Computed values

Cs2MnS2 in Ibam; r2SCAN; bulk modulus K 22 GPa
B2CrO6Y in #148; r2SCAN; bulk modulus K 177 GPa
Ba2Fe3O8Y in #123; r2SCAN+U; bulk modulus K 144 GPa
CdClF in #166; r2SCAN+rVV10; bulk modulus K 32 GPa